First-principles data

Q: What does rev-vdW-DF2 give for CH₃OH on CH₂CHCH₂-precovered Ir(211) (1.8 CH₂CHCH₂/nm²) (1.09 nm² cell)?
A: The shortest bond from adsorbate O to surface Ir is 2.27 Å, the C-H bond length within the adsorbate is 1.10 Å, the C-O bond length within the adsorbate is 1.45 Å and the O-H bond length within the adsorbate is 0.99 Å.